DFT results

formula, symmetry, functional, bulk modulus K [GPa]
Cd4Te2SSe, Cm, Stillinger-Weber (force field), 48
MoWTl₂O₈ (molybdenum tungsten thallium oxide), Immm, MACE-MPA-0 (machine-learned potential), 138
TiTaB3, Cmcm, PBEsol, 282
Pb2In3GaO8, R-3m, MACE-MPA-0+D3(BJ) (machine-learned potential), 109
RuCu5, C2/m, PET-OMAD-S (machine-learned potential), 175
Ca₅Ga intermetallic, P4/mmm, MACE-MPA-0 (machine-learned potential), 20
CoPt₃Ni₂ intermetallic, Cmmm, PBEsol, 253
Cs₂NaMnH₆ (cesium sodium manganese hydride), P3̄m1, MACE-MPA-0 (machine-learned potential), 22